Formula, Space group, Case, Theory, Result
WSi2, I4/mmm, "vacancy-assisted Cd migration, substituting for Si, as a complex with a vacant Si site", r2SCAN meta-GGA, Bader charge on Cd in the most stable configuration 0.10 e; magnetic moment of Cd in the lowest-energy state 0 Bohr magnetons; ground-state relaxation volume 6.2 Å^3; minimum Cd-Si distance in the ground state 2.57 Å; minimum Cd-W distance in the ground state 2.66 Å
NiSi2, Fm-3m, interstitial Cd (Cd_i) diffusion, r2SCAN meta-GGA, Bader charge on Cd at the saddle point 0.33 e; local magnetic moment on Cd in the transition state 0 Bohr magnetons; transition-state relaxation volume 28.1 Å^3; closest Cd-Si contact in the saddle-point configuration 2.46 Å; closest Cd-Ni contact in the saddle-point configuration 2.55 Å
zinc-blende CdTe, F-43m, "F–vacancy complex (F_Te–V_Cd), q = -1", r2SCAN meta-GGA, q_Bader(Cd) averaged over 2 atoms 2.9 Å from the defect center 0.81 e; Bader partial charge q on one tellurium atom lying 3.7 Å from the defect center -0.53 e; q_Bader(Te) averaged over 2 atoms 3.9 Å from the defect center -0.52 e; Bader partial charge q on one cadmium atom lying 3.9 Å from the defect center 0.59 e; q_Bader(Te) averaged over 4 atoms 4.5 Å from the defect center -0.60 e; q_Bader(Cd) averaged over 2 atoms 4.9 Å from the defect center 0.58 e
TaN, P-62m, "vacancy-assisted Cd migration, substituting for Ta, as a complex with a vacant Ta site", r2SCAN meta-GGA, Bader charge on Cd in the most stable configuration 0.86 e; magnetic moment of Cd in the lowest-energy state 0 Bohr magnetons; ground-state relaxation volume -3.1 Å^3; minimum Cd-N distance in the ground state 2.50 Å; minimum Cd-Ta distance in the ground state 3.03 Å